First-principles data

The band of the bend of CH bonded to two C and Ru (the 6th highest in wavenumber of 8 such; one mode per cell) at the reacting site after the step Ru(chd)(CO)3 → Ru(chd)(CO)2* + CO (chd = 1,3-cyclohexadiene) on Q³ α-cristobalite SiO2(101) surface (4.9 SiOH nm⁻²) (lateral cell size 1.6 nm²) was studied in r²SCAN+rVV10 (remark: not checked against measurements; the product may have lower forms), where its IR band intensity per simulation cell (electric field along the surface normal) equals 5.1 km/mol.

Within r²SCAN+rVV10, the band of the bend of SiH bonded to three Si (4 modes per cell) at the reacting site before the step Si-H* + MoO2Cl2 → Si-MoO2Cl* + HCl on Si(100)-(2×1)-H phase with all dimers doubly occupied as H–Si–Si–H (lateral cell size 1.2 nm²) (remark: not checked against measurements) is found to have an IR band intensity per simulation cell (electric field along the surface normal) of 0.5 km/mol.

Within DFT-PBEsol, the band of the bend of OH bonded to Al and In (the higher in wavenumber of 2 such; one mode per cell) at the reacting site after the step O-H* + AlMe3 → O-AlMe2* + CH4 on amorphous InGaZnO4 with 6.9 OH per nm² (1.2 nm² cell) (remark: not checked against measurements; one small patch, and a learned potential made the glass; the product may have lower forms) is found to have an IR band intensity per simulation cell (electric field along the surface normal) of 67 km/mol.